We ran r2SCAN meta-GGA on the 90-degree Shockley partial in cubic GaSb (F-43m, #216) (Burgers vector 1/6⟨112⟩, line along ⟨110⟩, glide plane (111), core structure: glide set, with the double-period reconstruction, dipole array with cores 21 Å apart) (remark: not checked against measurements) and found that its shortest Ga-Sb bond (at the Sb core) is 2.60 Å, its longest Ga-Sb bond (at the Sb core) is 2.78 Å and its Sb-Sb bond length (at the Sb core) is 2.91 Å.